| Compound | Space group | Case | Functional | Remark | Result |
|---|---|---|---|---|---|
| outward migration of sulfur at Ta(110) | - | θ_S = 1.6 nm⁻², IS: lowest subsurface minimum at depth ≤ 2.15 Å, FS: lowest on-surface minimum | RPBE + harmonic transition-state theory on rescaled rev-vdW-DF2 geometries and vibrations | not checked against measurements; a host atom moved far off its site; the saddle leads to a state with a displaced host atom | log10 of the rate constant in s⁻¹ (200 °C) 10.4; log10 of the rate constant in s⁻¹ (300 °C) 10.9; log10 of the rate constant in s⁻¹ (400 °C) 11.2 |
| diffusion of the pair of substitutional Sn and a vacancy on Al sites along the Σ5 (310)[001] symmetric tilt grain boundary in θ-CuAl2 | - | - | RPBE | not checked against measurements | migration barrier (along [001]) 1.15 eV; migration barrier (along [1-30]) 1.77 eV; migration barrier in the easiest direction minus the bulk's 0.41 eV; migration barrier in the easiest direction minus the bulk's, plus the segregation energy -0.56 eV |
| amorphous In-Ga-Zn oxide (In:Ga:Zn = 2:1:3) | - | O atom (bonded to 4 Zn; 3.33 Å from the defect) at an O vacancy (charge +2; the missing O was bonded to 1 Ga and 3 Zn; nearest metals Zn at 2.3 Å, Zn at 2.4 Å, Zn at 2.6 Å, Ga at 3.0 Å and Zn at 3.4 Å) | DFT (r2SCAN) | such values missed their lab check; a learned potential made the glass | quadrupole coupling C_Q of ¹⁷O 4.03 MHz; field-gradient asymmetry η 0.88 |
| monoclinic gallium(III) oxide | - | Ge_Ga-Mg_Ga associate, charge +1, spin 1/2, on the Ga site with 4 O at a mean 1.84 Å and the Ga site with 6 O at a mean 2.00 Å, about C1 symmetry, nucleus: Mg with 6 O at 1.99 to 2.11 Å, part of the defect, 2.1 Å from the atom with the most spin | r2SCAN on HSE06 geometries | the isotropic part lacks core polarization | isotropic ²⁵Mg hyperfine coupling a 1.53 MHz; axial ²⁵Mg hyperfine coupling b (A∥ = a + 2b) -0.17 MHz |
| HfO2/SiO2 on Si(001) | - | O atom (bonded to 3 Hf at 1.98 to 2.20 Å; 2.8 Å from the defect's centre; 4.6 Å into the amorphous HfO2 from the SiO2/HfO2 interface nearest the channel's upper face) at an O vacancy (charge 0; 3.5 Å into the amorphous HfO2 from the SiO2/HfO2 interface nearest the channel's upper face) in a stack | r2SCAN ΔSCF on HSE06 geometries | atoms' shifts narrowly missed their lab check; one small model of the interface | core-level O 1s binding-energy shift (relative to the same atom without the defect) -0.08 eV |
| aqueous In–As oxidation reaction between Br2 and the In(OH)2(H2O)–AsH2 molecular cluster model of InAs | - | 3 additional explicit water molecules, 1 M etchant, stepwise oxidation, alternative to the lowest pathway found | ωB97M-V/C-PCM//B3LYP-D4 | this method missed its lab check; rough, as a constrained structure stands in for a saddle; the metal has fewer neighbors than in many solids, so may react far more easily than its film; the metal may hold too few waters; ωB97M-V's barriers on metals are below measured ones | Gibbs energy barrier at 25 °C (largest rise from the reactants or any minimum reached first) 9.6 kJ/mol |
| reaction H2* → 2 H* on CH3-precovered (8.8 nm⁻²), Al/Ir-terminated IrAl(110) | - | surface cell area 1.02 nm² | optB88-vdW//rev-vdW-DF2 | not checked against measurements | reaction energy (each species adsorbed separately) -0.51 eV |
| interstitial O2 in amorphous In-Ga-O (In:Ga = 1:5) | - | charge -1, as a superoxide ion, with O bonded to Ga at 2.20 Å, and O bonded to Ga at 2.14 Å | DFT (r2SCAN) | a learned potential made the glass | O-O bond length 1.323 Å; highest harmonic wavenumber of the defect's atoms, with the host held 1186 cm-1; mean Bader charge of that O -0.41 e |
| bare Pnma-NiSi(010) (shortest cell edge along b) | - | N atom (in C2H6N; bonded to 2 C, and to Si of the surface) of reacted Sn(NMe2)4 (split into C6H18N3Sn (on Ni and Si) and C2H6N (on Si)), coverage 0.44 × 10¹⁴ cm⁻² | RPBE ΔSCF on r2SCAN+rVV10 geometries | its lab check passed, but had no case like this; the thin slab distorts; the surface is metastable, as it has a lower form; other products may be lower | core-level N 1s binding energy (from the Fermi level, calibrated to one measured line) 398.26 eV |
| adsorbate-free Rh (111) facet | - | C atom (bonded to H, 2 C and Ru; one of 4 alike) of intact adsorbed Ru(EtCp)2, coverage 1.01 × 10¹⁴ cm⁻² | r2SCAN ΔSCF on r2SCAN+rVV10 geometries | not checked against measurements; partly dissociated, with a bond stretched by over 18% | core-level C 1s binding-energy shift (relative to C bonded to H, 2 C and Ru in gaseous Ru(EtCp)2, a mean over 4 such atoms, after adding the adsorbate-free surface's work function) -0.01 eV; initial-state part of the C 1s shift (relative to C bonded to H, 2 C and Ru in gaseous Ru(EtCp)2, a mean over 4 such atoms, after adding the adsorbate-free surface's work function) 2.13 eV; final-state (screening) part of the C 1s shift (relative to C bonded to H, 2 C and Ru in gaseous Ru(EtCp)2, a mean over 4 such atoms, after adding the adsorbate-free surface's work function) -2.14 eV |
| the reaction H2O* → OH* + H* on Mo(110) precovered with 4.5 N(CH3)2 per nm² | - | 1.12 nm² cell | harmonic transition-state theory on RPBE//rev-vdW-DF2 | the layer rearranges into a higher form than its reference, and a lower one may exist; the reactant is unbound in this method, so this means little | log10 of the forward rate constant in s⁻¹ (200 °C) 7.3; log10 of the forward rate constant in s⁻¹ (300 °C) 8.1; log10 of the forward rate constant in s⁻¹ (400 °C) 8.7 |
| adsorbate-free Cu (111) facet | - | C atom (bonded to 3 H and C; 2.8 Å above the adsorbate-free surface's top heavy atom) of intact adsorbed dicobalt hexacarbonyl tert-butylacetylene, coverage 0.67 × 10¹⁴ cm⁻² | r2SCAN ΔSCF on r2SCAN+rVV10 geometries | not checked against measurements; partly dissociated, with a bond stretched by over 18% | core-level C 1s binding-energy shift (relative to C bonded to 3 H and C in gaseous CCTBA, after adding the adsorbate-free surface's work function) -1.71 eV; initial-state part of the C 1s shift (relative to C bonded to 3 H and C in gaseous CCTBA, after adding the adsorbate-free surface's work function) 0.51 eV; final-state (screening) part of the C 1s shift (relative to C bonded to 3 H and C in gaseous CCTBA, after adding the adsorbate-free surface's work function) -2.22 eV |
| hexagonal germania | - | v_Ge-H_i associate, charge 0, spin 1/2, about C1 symmetry, nucleus: O with 1 Ge at 1.78 Å, with the most spin | PBEsol on HSE06 geometries | - | isotropic ¹⁷O hyperfine coupling a -17.3 MHz; axial ¹⁷O hyperfine coupling b (A∥ = a + 2b) -114 MHz; quadrupole coupling eQVzz/h of ¹⁷O -11.4 MHz; net spin on the atom (in its Voronoi cell) 0.801 electrons |
| cubic BAs | F-43m | Cr on B's site, net spin 3 μB at charge 0 and 4 μB at charge -1 | hybrid DFT (HSE06) | such values missed their lab check | emission width at 0 K (hole capture at charge -1) 0.12 eV |
| titanium monocarbide (TiC) | Fm-3m, cubic | interstitial Li (Li_i) diffusion | PBEsol on r2SCAN geometries | not checked against measurements | migration barrier (in all three dimensions) 1.55 eV; solution energy at the highest saddle (against bulk Li) 5.42 eV |
| α-cristobalite SiO2(101) with 4.9 single silanols per nm² | - | reaction O-InMe2* + glycol → O-InMe(OCH2CH2OH)* + CH4 (co-reactant's ligand exchange; following O-H* + InMe3 → O-InMe2* + CH4; the grafted In is bonded to one O and one OH of the surface), 1.63 nm² cell | HSE06-D3(BJ)//r2SCAN+rVV10 | - | lowest unoccupied level of the slab (after the step, with any gaseous product gone, relative to vacuum) -1.45 eV |
| palladium (Pd) | Fm-3m, cubic | under (111)[-1-12] shear, all other stress components relaxed | DFT (r2SCAN) | a lower, probably false magnetic state was set aside; past the first instability in r2SCAN | lowest phonon frequency (over a small supercell's wavevectors without the translations, negative if imaginary, at 10.5% shear strain) 2.27 THz; lowest phonon frequency (over a small supercell's wavevectors without the translations, negative if imaginary, at 14% shear strain) 1.81 THz; lowest phonon frequency (over a small supercell's wavevectors without the translations, negative if imaginary, at 17.5% shear strain) 1.20 THz; lowest phonon frequency (over a small supercell's wavevectors without the translations, negative if imaginary, at 22.8% shear strain) -0.73 THz |
| O vacancy close to the GaN(0001)/HfO2 interface | - | 3.5 Å deep in a-HfO2 on N-face GaN (000-1), interface 2, 4 Hf neighbours | hybrid DFT (HSE06) | one site in one model; this method missed its lab check | isotropic Hf-177 hyperfine coupling of the atom with the most spin (charge state +1) 114.8 MHz |
| a free-standing (100) film of 6 cation layers cut from non-polar orthorhombic (Pbcn) Hf0.5Zr0.5O2 | - | indexed on a 4.9 × 5.7 × 5.2 Å cell, Hf and Zr in alternate planes, with 1 × (O replaced by NH) on each face per 30 Å² cell | r2SCAN+rVV10 | not checked against measurements; it may have no barrier to the lower form; only metastable | surface stress along the cell's 5.21 Å edge (positive if tensile) 0.77 N/m; surface stress perpendicular to the cell's 5.21 Å edge (positive if tensile) 6.03 N/m; magnitude of the shear surface stress along the cell's 5.21 Å edge 0.16 N/m |
| N3≡Ga• dangling bond near the SiO2/GaN polar-face interfaces | - | 0.7 Å into the GaN from interface 1, the Ga face, (0001), of GaN against SiO2, total charge 0, reaction: Ga• + H2S → Ga-SH + H | LC-ωPBE + transition-state theory with a kT/h prefactor | one path at one site in one model; the dangling bond's spin starts on another atom; a route with other bond changes is lower; the released atom ends up bonded, not free; not checked against measurements | log10 of the zero-point-corrected forward rate per second (at 125 °C) -9.3; log10 of the zero-point-corrected forward rate per second (at 400 °C) 0.0; log10 of the zero-point-corrected reverse rate per second (at 125 °C) -0.2; log10 of the zero-point-corrected reverse rate per second (at 400 °C) 5.4 |
| TaI5 adsorbate on the Al termination of Al3Ta(110) with an existing CH3 adlayer (7.2 CH3 nm⁻²) | - | surface cell area 1.4 nm² | RPBE//rev-vdW-DF2 | the same calculation in rev-vdW-DF2 missed its lab check on clean surfaces; an adsorbed state may be short-lived; the layer has a lower arrangement that the search missed; it binds differently on the clean surface | change in adsorption energy from the clean surface (positive if weaker) 1.60 eV |
| W(110) surface, no adsorbates or surface termination groups | - | reaction AlMe2(OiPr) → AlMe(OiPr)* + Me* (dissociative adsorption), 1.13 nm² surface cell | r2SCAN+rVV10 | this method missed its lab check on barriers; no saddle was found; the barrier from the intact adsorbed state is unknown | activation barrier (from the start of the path) 0.00 eV |
| hydrogen interstitial defect in amorphous In-Sn-Zn oxide of metal composition In:Sn:Zn = 3:1:2 | - | N = 145 atoms, sample 5 | HISS + transition-state theory with r2SCAN prefactors | a learned potential made the glass; the activation energy is too high, to judge by measurements on In-Ga-Zn oxides | log10 of the defect's diffusivity in cm²/s (charge +1, at 100 °C) -19.2; log10 of the defect's diffusivity in cm²/s (charge +1, at 200 °C) -15.2; log10 of the defect's diffusivity in cm²/s (charge +1, at 300 °C) -12.7; log10 of the defect's diffusivity in cm²/s (charge +1, at 400 °C) -11.1 |
| hexagonal La2O3 | P-3m1 | N on O's site next to a vacancy of O, charge 0, spin 1/2, on the O site with 6 La at a mean 2.73 Å and the O site with 4 La at a mean 2.39 Å, about Cs symmetry, nucleus: La with 6 O at 2.30 to 2.73 Å, with the most spin | r2SCAN on HSE06 geometries | the isotropic part lacks core polarization | isotropic ¹³⁹La hyperfine coupling a 158 MHz; axial ¹³⁹La hyperfine coupling b (A∥ = a + 2b) 24.1 MHz |